Calculated properties

With r2SCAN, we obtain for a two-dimensional structure of tetradymite-type Sb2SeTe2 in R-3m (layer count 3) an IP of 4.66 eV. With HSE06@PBE, we obtain for the (0001) surface of beta-Ge3N4 in P63/m (7.8 Å film) a conduction band minimum below the vacuum level of 4.93 eV.